Calculations on AgAlH4 (I41/a, #88) (constrained to the NaAlH4 lattice) with PBE+D3(BJ) yield a lowest q = 0 optical phonon frequency ν_opt (minus sign if imaginary) of -80.97 cm-1.

Calculations on B2NP (P-4m2, #115) with PW91 yield a lowest q = 0 optical phonon frequency ν_opt (minus sign if imaginary) of 411.9 cm-1.

Calculations on AgP2 (P21/c, #14) (under +4.5% shear between [001] and [010]) with SevenNet-0 (machine-learned potential) yield a lowest q = 0 optical phonon frequency ν_opt (minus sign if imaginary) of 33.85 cm-1.

With MACE-MPA-0 (machine-learned potential), we obtain for InCuO (Aem2, #39) a lowest q = 0 optical phonon frequency ν_opt (minus sign if imaginary) of -41.16 cm-1.

Calculations on HfNbGe2O8 (I-4, #82) with MACE-MPA-0 (machine-learned potential) yield a lowest q = 0 optical phonon frequency ν_opt (minus sign if imaginary) of 140.9 cm-1.

Calculations on cubic TiS2 (Fd-3m) (+2.25% biaxial strain in the (001) plane, other dimensions held) with PET-OMAD-S+D3(BJ) (machine-learned potential) yield a lowest q = 0 optical phonon frequency ν_opt (minus sign if imaginary) of 107.0 cm-1.

Calculations on MgI2 (R-3m, #166) (biaxially strained by -0.8% in the (0001) plane) with SevenNet-l3i5+D3(BJ) (machine-learned potential) yield a lowest q = 0 optical phonon frequency ν_opt (minus sign if imaginary) of 58.40 cm-1.

With PET-OMat-S (machine-learned potential), we obtain for InAlSb2 (P3m1) (+3.6% shear strain between [11-20] and [0001]) a lowest q = 0 optical phonon frequency ν_opt (minus sign if imaginary) of 35.20 cm-1.

Calculations on HgZn5S6 (Pm, #6) with Stillinger-Weber (force field) yield a lowest q = 0 optical phonon frequency ν_opt (minus sign if imaginary) of 60.34 cm-1.

Calculations on tetragonal WSi2 with optB88-vdW yield a lowest q = 0 optical phonon frequency ν_opt (minus sign if imaginary) of 244.1 cm-1.

With MACE-MPA-0 (machine-learned potential), we obtain for RbGaOSe (Pmm2) a lowest q = 0 optical phonon frequency ν_opt (minus sign if imaginary) of 44.46 cm-1.

Calculations on ZnSiN2 (P3m1) with PET-OMat-S (machine-learned potential) yield a lowest q = 0 optical phonon frequency ν_opt (minus sign if imaginary) of 165.6 cm-1.

With vdW-DF-cx, we obtain for cubic BaTiO3 (Pm-3m) a lowest q = 0 optical phonon frequency ν_opt (minus sign if imaginary) of -175.2 cm-1.

Calculations on Pd2NCl (P42, #77) with PET-MAD-S 1.6 (machine-learned potential) yield a lowest q = 0 optical phonon frequency ν_opt (minus sign if imaginary) of 25.87 cm-1.

Calculations on Al3P2As (P3m1, #156) with PBEsol+D3(BJ) yield a lowest q = 0 optical phonon frequency ν_opt (minus sign if imaginary) of 72.12 cm-1.

With DFT-PBE, we obtain for ordered Hf0.5Zr0.5O2 (P-4m2, #115) (under +4.5% shear between [001] and [110]) a lowest q = 0 optical phonon frequency ν_opt (minus sign if imaginary) of 89.57 cm-1.